Computed values

According to HSE06-D3(BJ)//r2SCAN+rVV10, the reaction O-H* + Ru(tmm)(CO)3 → O-Ru(CO)3(tmm·H)* (Ru(tmm)(CO)3 = tricarbonyl(trimethylenemethane)ruthenium) at a full inhibitor layer of butanoic acid (bound by nPrCOOH + OH* → C4H7O2* + H2O; 0.7 per nm²) on methylated amorphous SiO2 with 2.8 Si-CH3/nm² and 1.4 OH/nm² (model of SiOCH) (1.45 nm² cell) (remark: not checked against measurements; one patch of a glass that a learned potential made; the slab may have a lower form) has an apparent activation energy relative to the separated reactants of 2.13 eV, a barrier height measured from the adsorbed state of 2.77 eV, an increase in TS energy caused by the inhibitor, relative to the uninhibited surface, each at its best site of 1.70 eV and an energy of the adsorbed products relative to the separated reactants of 1.17 eV.